{"compound": "ordered Cs2.5K0.5Bi", "space_group": "P-6m2", "method": "r2SCAN+D4", "theoretical gap between filled and empty levels [eV]": 0.112}
{"compound": "chalcopyrite cadmium tin arsenide", "system": "substitutional Rh impurity at the Cd site, on 1 of 8 sublattice sites", "method": "DFT (PBEsol)", "theoretical gap between filled and empty levels [eV]": 0.000}
{"compound": "ordered GaAs0.25Sb0.75", "space_group": "Cm", "system": "neutral As vacancy (site 1 of 2), supercell size: 32 atoms", "method": "hybrid DFT (HSE06)", "theoretical gap between filled and empty levels [eV]": 0.000}
{"compound": "La3CrAlS7", "space_group": "P63", "method": "DFT (LDA)", "remark": "doubtful: the moment doesn't fit the electron count, so bands are partly filled on this k-mesh", "theoretical gap between filled and empty levels [eV]": 0.000}
{"compound": "MgB4", "space_group": "Pnma", "system": "Au substituting for B (6-fold site), 1 in 32", "method": "hybrid DFT (HSE06)", "remark": "doubtful: the k-mesh, or the interpolation on it, may be too coarse", "theoretical gap between filled and empty levels [eV]": 0.000}
{"compound": "Cs2AgTlF6", "space_group": "Fm-3m", "method": "hybrid DFT (HSE06)", "theoretical gap between filled and empty levels [eV]": 2.256}
{"compound": "In3P2Sb", "space_group": "P21", "method": "DFT (PBEsol)", "theoretical gap between filled and empty levels [eV]": 0.000}
{"compound": "ScZrRuIn", "space_group": "P4mm", "method": "BEEF-vdW", "theoretical gap between filled and empty levels [eV]": 0.000}
{"compound": "CuSiO3 (copper metasilicate)", "space_group": "Pmma", "method": "HSE03", "remark": "not the ground state", "theoretical gap between filled and empty levels [eV]": 3.471, "largest spin moment on one atom [μB]": 0.749}
{"compound": "RbAuTe", "space_group": "P63/mmc", "method": "DFT (PBEsol)", "theoretical gap between filled and empty levels [eV]": 0.000}
{"compound": "InTeH", "space_group": "P1", "system": "substitutional Zr impurity at the In site (site 2 of 2), on 1 of 8 sublattice sites", "method": "HSE06+D3(BJ)", "theoretical gap between filled and empty levels [eV]": 0.690, "net spin moment of the cell [μB]": 1, "largest spin moment on one atom [μB]": 0.455}
{"compound": "Ga5Al2N7", "space_group": "Imm2", "system": "substitutional As impurity at the N site (site 4 of 4), dopant: As, 14.3%", "method": "hybrid DFT (HSE06)", "remark": "doubtful: the k-mesh, or the interpolation on it, may be too coarse", "theoretical gap between filled and empty levels [eV]": 0.027}
{"compound": "ordered Sn0.375Si0.625", "space_group": "Fmm2", "system": "substitutional P impurity at the Si site (site 3 of 3), on 1 of 20 sublattice sites", "method": "SOGGA", "theoretical gap between filled and empty levels [eV]": 0.000}
{"compound": "CuSiF6 (copper(II) hexafluorosilicate)", "space_group": "P-1", "system": "substitutional O impurity at the F site (site 1 of 3), dopant: O, 4.17%", "method": "DFT (PBEsol)", "theoretical gap between filled and empty levels [eV]": 0.243}
{"compound": "TiS3 (titanium trisulfide)", "system": "neutral Ti-on-S antisite defect (4-fold site) in a sheet, supercell size: 32 atoms", "method": "DFT (r2SCAN)", "theoretical gap between filled and empty levels [eV]": 0.164}
{"compound": "BeP2", "space_group": "C2/c", "system": "V substituting for P (site 1 of 5), 1 in 16", "method": "DFT (PBEsol)", "theoretical gap between filled and empty levels [eV]": 0.000}
{"compound": "YCu2BiO2Se2", "space_group": "P4mm", "system": "substitutional Zr impurity at the Y site, on 1 of 4 sublattice sites", "method": "DD-PBE0", "theoretical gap between filled and empty levels [eV]": 0.000}
{"compound": "NiF4 (nickel tetrafluoride)", "space_group": "P-1", "system": "substitutional O impurity at the F site (3-fold site), on 1 of 28 sublattice sites", "method": "HSE12", "theoretical gap between filled and empty levels [eV]": 3.698, "net spin moment of the cell [μB]": 15, "largest spin moment on one atom [μB]": 1.845}
{"compound": "BaTiNiP2", "space_group": "I-4m2", "system": "Zn substituting for Ni, 1 in 5", "method": "DFT (r2SCAN)", "theoretical gap between filled and empty levels [eV]": 0.000}
{"compound": "Si (silicon)", "space_group": "Ia-3", "system": "substitutional Bi atom, on 1 of 64 sublattice sites", "method": "r2SCAN+rVV10", "theoretical gap between filled and empty levels [eV]": 0.000}
{"compound": "tetradymite-type Bi2Te2Se", "space_group": "R-3m", "method": "DFT (LDA)", "theoretical gap between filled and empty levels [eV]": 0.191}
{"compound": "Cs2SrSn2Se4", "space_group": "C2/m", "system": "neutral Se vacancy (3-fold site), supercell size: 27 atoms", "method": "DD-r2SCANH", "theoretical gap between filled and empty levels [eV]": 1.008}
{"compound": "stannite copper zinc germanium selenide", "method": "r2SCANh", "theoretical gap between filled and empty levels [eV]": 0.777}
{"compound": "Cd5ZnS2Te4", "space_group": "Pm", "system": "neutral Zn interstitial, supercell size: 24 atoms", "method": "LAK", "remark": "doubtful: the k-points may have missed a band edge, or a crossing of bands", "theoretical gap between filled and empty levels [eV]": 0.385}